Calculated properties

With r2SCAN, we obtain for Ir2InB2 (Fddd, No. 70) an EFG V_zz (Ir) of 32.1 ×10²¹ V/m², an Ir-site field-gradient asymmetry parameter of 0.00, a magnitude of the Ir quadrupole coupling constant of 634 MHz and a highest Ir NQR frequency of 317 MHz.
Calculations on C8H22MnSi2 (P-1, No. 2) with r2SCAN + SOC yield an orbital magnetic moment of manganese with spins along [−0.10 0.18 1] of 0.003 μB and an orbital magnetic moment of manganese with spins along [0.09 1 0.13] of 0.003 μB.
With r2SCAN with HSE06 band edges, we obtain for the point defect K_Ba in Ba4PtTi2O10 (Cmce, No. 64) (8f site at (0, 0.23, 0.1), most favorable growth conditions for the defect) (remark: further charges may be stable) a defect formation energy E^f for a mid-gap Fermi level of -0.32 eV.
Calculations on MgIr3B2 (P6/mmm, No. 191) with r2SCAN yield a magnitude of the Ir quadrupole coupling constant of 248 MHz, a highest Ir NQR frequency of 127 MHz, an EFG V_zz (B) of 0.10 ×10²¹ V/m², a magnitude of the B quadrupole coupling constant of 0.095 MHz and a highest B NQR frequency of 0.048 MHz.
With r2SCAN, we obtain for La2Pd4AuSn3 (P-4m2, No. 115) an EFG V_zz (Au) of 16.0 ×10²¹ V/m² and an Au-site field-gradient asymmetry parameter of 0.00.
With HSE06, we obtain for the point defect V_In in double perovskite barium indium tantalate a (3+/2+) level relative to the valence band maximum of 0.80 eV, a (2+/+) level relative to the valence band maximum of 1.03 eV, a (2+/+) level's depth below the conduction band minimum of 4.85 eV, a (+/0) level relative to the valence band maximum of 1.16 eV and a (+/0) level's depth below the conduction band minimum of 4.72 eV.
With r2SCAN + SOC, we obtain for Fe6Co (R-3, No. 148) a Fe orbital magnetic moment (spin quantization axis along c) of 0.049 μB and a m_orb(Fe) for M ∥ a of 0.048 μB.
With r2SCAN+U, we obtain for NiAuF6 (C2/c, No. 15) an EFG V_zz (Au) of -28.5 ×10²¹ V/m² and an Au-site field-gradient asymmetry parameter of 0.02.
Calculations on Mn on Zn's site in CdZnSe2 (Pmn21) (in the growth that favours it most) with r2SCAN+rVV10 with HSE06 band edges (remark: further charges may be stable) yield a ΔE_f(q = +2) with the Fermi energy at the VBM of 0.74 eV, a ΔE_f(q = +1) with the Fermi energy at the VBM of 0.28 eV and a ΔE_f(q = 0) with the Fermi energy at the VBM of 0.04 eV.
Calculations on Cr2CoPd9 (P4/mmm) with r2SCAN + SOC yield a MCA constant of -0.31 MJ/m³ and a MCA energy of -0.11 meV per magnetic atom.
With r2SCAN with HSE06 band edges, we obtain for the point defect Al_Hf in HfZr3O8 (I-42m, No. 121) (in the growth environment that most promotes this defect) a defect formation energy E^f for a mid-gap Fermi level of 0.45 eV.
Calculations on FrNpF6 (R-3, No. 148) with HSE06 yield a calculated smallest direct band-gap energy E_g,dir of 3.58 eV.
Calculations on Ca2Au3Zn6 (P-62m, No. 189) with r2SCAN yield a magnitude of the Au quadrupole coupling constant of 270 MHz and a highest Au NQR frequency of 146 MHz.
With HSE06, we obtain for Ba on Hf's site next to C on O's site in monoclinic HfO2 (P21/c) (remark: the host may rearrange around Ba_Hf–C_O(+6); Ba_Hf–C_O(+6) may not be converged; the host may rearrange around Ba_Hf–C_O(+4); Ba_Hf–C_O(+4) may not be converged) a (6+/4+) level relative to the valence band maximum of 0.41 eV and a (6+/4+) level's depth below the conduction band minimum of 5.31 eV.
With r2SCAN+U, we obtain for Ca2CoRuO6 (P-1, No. 2) a shear modulus G of 69.9 GPa, an elastic modulus (E) of 184 GPa, a lateral contraction ratio ν of 0.32, a density of 4.96 g/cm3, a K of 168 GPa and a universal anisotropy factor A_U of 0.38.
Calculations on the 193Ir Mössbauer spectrum of Zr3Co2IrGa3 (P-62m) with r2SCAN yield a quadrupole splitting ΔE_Q of Ir of 4.78 mm/s, an EFG V_zz (Ir) of 31.0 ×10²¹ V/m² and an Ir-site field-gradient asymmetry parameter of 0.00.
With r2SCAN+rVV10, we obtain for Ba6Pd2Ga (Fmmm, No. 69) an EFG V_zz (Ga) of -1.11 ×10²¹ V/m² and a Ga-site field-gradient asymmetry parameter of 0.98.
Calculations on Rb2AuBrF8 (Immm, No. 71) with r2SCAN yield an EFG V_zz (Au) of -18.6 ×10²¹ V/m² and an Au-site field-gradient asymmetry parameter of 0.27.
With r2SCAN shifted to the HSE06 gap, we obtain for AcPuN2Br (P21/m) an optical absorption coefficient for vertical transitions at a wavelength of 589 nm of 21 per μm.
Calculations on ReOs3 (P63/mmc) with r2SCAN yield a magnitude of the Os quadrupole coupling constant of 174 MHz and a highest Os NQR frequency of 88.7 MHz.
With r2SCAN, we obtain for Ca4AgZn2 (I4/mmm, No. 139) a net spin moment of 0.0 Bohr magnetons per atom.
With r2SCAN, we obtain for the Mössbauer hyperfine parameters of 193Ir in Rh6IrCu (C2/m, No. 12) a quadrupole splitting ΔE_Q of Ir of 0.41 mm/s, an EFG V_zz (Ir) of 2.30 ×10²¹ V/m² and an Ir-site field-gradient asymmetry parameter of 0.97.
With r2SCAN with HSE06 band edges, we obtain for W on Ta's site in Sr3Ta6Si4O26 (P-62m) (in the growth that favours it most) (remark: further charges may be stable) a ΔE_f(q = +1) with the Fermi energy at the VBM of -3.30 eV and a ΔE_f(q = -1) with the Fermi energy at the VBM of 4.95 eV.
With r2SCAN, we obtain for ZrFe4Al (F-43m) a CIE 1976 b* coordinate of 5 and a chroma (C*_ab) of 5.